* TiMo (R-3m, No. 166): GGA-PBEsol formation energy from the elements 0.2 eV per atom
* Ni4AlSi (P-6m2): GGA-PBE formation energy from the elements -0.5 eV per atom
* BaAl2HfO6 (P4/mmm, No. 123): r²SCAN (remark: doubtful: it includes the strain energy of another functional's geometry) formation energy from the elements -3.2 eV per atom
* WMo3S8 (P-6m2): PBE+D3(BJ) formation energy from the elements -1.0 eV per atom
* W4N3 (I4/mmm, No. 139): GGA-PBE (remark: doubtful: it includes the strain energy of another functional's geometry) formation energy from the elements -0.1 eV per atom
* Ba3Sn2TiO9 (P4/mmm, No. 123): r²SCAN formation energy from the elements -2.8 eV per atom
* NbWTaSi6 (Fmm2, No. 42): rev-vdW-DF2 formation energy from the elements -0.3 eV per atom
* Er3CoZn10 (Immm, No. 71): GGA-PBE formation energy from the elements -0.3 eV per atom
* Ba3RuMn2O9 (R3m): rSCAN (remark: doubtful: it includes the strain energy of another functional's geometry) formation energy from the elements -2.4 eV per atom
* SrAg2ZrTe4 (Cmm2, No. 35): r²SCAN formation energy from the elements -0.9 eV per atom
* CaCd3Zn2S6 (P3m1, No. 156): DFT-LDA (remark: doubtful: it includes the strain energy of another functional's geometry) formation energy from the elements -0.9 eV per atom
* Sr2IrCoO6 (P-1, No. 2): PBE+U formation energy from the elements -2.1 eV per atom
* Ti2CuAl (Pmmm): revPBE (remark: doubtful: it includes the strain energy of another functional's geometry) formation energy from the elements -0.2 eV per atom
* IrAuGe2 (Pmn21, No. 31): SCAN formation energy from the elements -0.2 eV per atom
* Sr2ZrTiO6 (Fm-3m, No. 225): DFT-LDA (remark: doubtful: it includes the strain energy of another functional's geometry) formation energy from the elements -3.6 eV per atom
* VTaC2 (I41/amd, No. 141): AM05 (remark: doubtful: it includes the strain energy of another functional's geometry) formation energy from the elements -0.6 eV per atom
* BaCaAu2Si2 (Pmm2): PET-OMAD-S (machine-learned potential) formation energy from the elements -0.6 eV per atom
* NbWN2Br2 (Cm, No. 8): MACE-MPA-0 (machine-learned potential) (remark: doubtful: it includes the strain energy of another functional's geometry) formation energy from the elements -0.4 eV per atom
* NaLaZr2O6 (Pmm2, No. 25): r²SCAN (remark: doubtful: it includes the strain energy of another functional's geometry) formation energy from the elements -3.5 eV per atom
* alpha2-trititanium aluminide: rev-vdW-DF2 (remark: doubtful: it includes the strain energy of another functional's geometry) formation energy from the elements -0.3 eV per atom [measured: formation enthalpy = -100.4 kJ/mol (300 K)]
* WRuN2 (P3m1): r2SCAN+D3(BJ)-ATM formation energy from the elements 0.1 eV per atom
* Ga2AlP3 (C2221, No. 20): MACE-MPA-0 (machine-learned potential) formation energy from the elements -0.5 eV per atom
* WHfS3Te (P3m1, No. 156): MACE-MPA-0 (machine-learned potential) (remark: doubtful: it includes the strain energy of another functional's geometry) formation energy from the elements -0.7 eV per atom
* AuInNCl (R3m, No. 160): PET-OMat-S (machine-learned potential) (remark: doubtful: it includes the strain energy of another functional's geometry) formation energy from the elements 0.2 eV per atom